## CsLiBr2 (P4/nmm), electrons
r²SCAN+SOC results
Seebeck coefficient at 600 K (doping 1e+18 per cm³): -454 μV/K
Seebeck coefficient at 600 K (doping 1e+19 per cm³): -261 μV/K
Seebeck coefficient at 600 K (doping 1e+20 per cm³): -100 μV/K

## olivine-type CaYGaO4, conduction-band electrons
HSE06+SOC results
Seebeck coefficient at 600 K (doping 1e+18 per cm³): -480 μV/K
Seebeck coefficient at 600 K (doping 1e+19 per cm³): -285 μV/K
Seebeck coefficient at 600 K (doping 1e+20 per cm³): -116 μV/K

## ordered InSe0.5S0.5 (P3m1, #156), conduction-band electrons
HSE06+SOC results
Seebeck coefficient at 600 K (doping 1e+18 per cm³): -398 μV/K
Seebeck coefficient at 600 K (doping 1e+19 per cm³): -214 μV/K
Seebeck coefficient at 600 K (doping 1e+20 per cm³): -120 μV/K

## baddeleyite-type NbON (P21/c), holes
r²SCAN+SOC results
Seebeck coefficient at 600 K (doping 1e+18 per cm³): 744 μV/K
Seebeck coefficient at 600 K (doping 1e+19 per cm³): 546 μV/K
Seebeck coefficient at 600 K (doping 1e+20 per cm³): 350 μV/K
Seebeck coefficient at 600 K (doping 1e+21 per cm³): 177 μV/K